First-principles data

ZrRbCsF$_6$ (No. 164), -0.75% uniaxial strain along [1-100] by rSCAN => calculated smallest direct gap 7.689 eV